DFT results

near-interfacial O_i defect in a SiO2/Si3N4 stack, distance to interface 1 = 5.5 Å, in a-SiO2, CN(Si) = 2 at q = 0, CN(Si) = 2 at q = -2 by HSE06 (remark: one site in one model; the defect moves or rebonds away from this site; not converged with the cell's size; its depth differs with its charge; this method missed its lab check) => ε(0/-2) − E_VBM, a-Si3N4 1.64 eV, Ec − E(0/-2), amorphous Si3N4 2.80 eV, ε(0/-2) − E_VBM, a-SiO2 4.03 eV, Ec − E(0/-2), amorphous SiO2 3.44 eV